Simulation summary

GaSe with Zn impurities at 10^16.65 cm⁻³, grown at 900 °C under conditions corresponding to 0.8 on a scale from anion-poor (0) to anion-rich (1) by VASP (PBEsol with hybrid band edges) (remark: in holes, at the solubility limit) → log10 of the doping limit per cm³ 15.47
BaYS2 (space group Fd-3m) by DFT (r2SCAN) → density 4.64 g/cm³, energy above competing phases 27 meV/atom, cohesive energy 5.33 eV/atom, states at Fermi level 0.36 per eV per atom